1. bcc tungsten (110) junction containing 7 carbon atoms per square nanometre at the interface, written bottom/top, parallel close-packed rows: RPBE (remark: the same calculation in r2SCAN missed its lab check; an idealized interface) interface-stack work of separation, weakest plane 4.67 J m-2
2. Σ3 (331)/(5 5 11)[1-10] asymmetric tilt grain boundary in fcc Rh: DFT (PBEsol) (remark: not checked against measurements) W_sep (work of separation) 4.96 J m-2
3. Σ13[001](320) symmetrical tilt grain boundary in FCC silver: r2SCAN meta-GGA (remark: not checked against measurements) W_sep (work of separation) 1.75 J m-2
4. Σ77 (645)[11-2] symmetric tilt grain boundary in fcc Cu: DFT (PBEsol) (remark: not checked against measurements) W_sep (work of separation) 2.78 J m-2
5. the L12 Al3Sc(111) / 3.5 F atoms per nm² / L12 Al3Sc(111) junction, listed from the bottom up, close-packed rows parallel, the two leads aligned: r2SCAN meta-GGA (remark: this method missed its lab check; an idealized interface; the parted faces rebuild) interface-stack work of separation, weakest plane 1.80 J m-2
6. Σ67 (776)[1-10] symmetric tilt grain boundary in bcc Mo: r2SCAN meta-GGA (remark: not checked against measurements) W_sep (work of separation) 4.36 J m-2
7. (10-15) twin boundary of WC-structured MoP: r2SCAN meta-GGA (remark: not checked against measurements; a lower structure may exist) W_sep (work of separation) 3.46 J m-2
8. 12.3 F atoms per nm² between two hcp Ru(0001) crystals, written bottom/top, parallel close-packed rows: DFT (PBEsol) (remark: the same calculation in r2SCAN missed its lab check; an idealized interface) interface-stack work of separation, weakest plane 1.32 J m-2
9. Σ7 (312) twin boundary in B20 CoSi: r2SCAN meta-GGA (remark: not checked against measurements; r2SCAN probably overstates its magnetism) W_sep (work of separation) 3.53 J m-2
10. C11b MoSi2 (113)[1-10] symmetric tilt grain boundary: RPBE (remark: not checked against measurements) W_sep (work of separation) 2.72 J m-2
11. the Σ3 (110)/(114)[1-10] asymmetric tilt grain boundary in bcc Nb: RPBE (remark: not checked against measurements) W_sep (work of separation) 3.14 J m-2
12. C at 12.1 atoms per nm² sandwiched by CsCl-type NiAl(110) on either side, written bottom/top, parallel close-packed rows: RPBE (remark: the same calculation in r2SCAN missed its lab check; an idealized interface) interface-stack work of separation, weakest plane 1.62 J m-2
13. CsCl-type RhAl with a Σ3 (110)/(114)[1-10] asymmetric tilt grain boundary: DFT (PBEsol) (remark: not checked against measurements) W_sep (work of separation) 3.24 J m-2
14. Σ3 (441)/(225)[1-10] asymmetric tilt grain boundary in fcc Au: r2SCAN meta-GGA (remark: not checked against measurements) W_sep (work of separation) 1.89 J m-2
15. Σ75 (7-51)[11-2] symmetric tilt grain boundary in fluorite CoSi2: r2SCAN meta-GGA (remark: not checked against measurements; may include another fault beside the boundary; a lower structure may exist; may depend on the cell's size) W_sep (work of separation) 2.85 J m-2
16. Σ5 (001) twist grain boundary in fcc Ir: RPBE (remark: not checked against measurements) W_sep (work of separation) 4.04 J m-2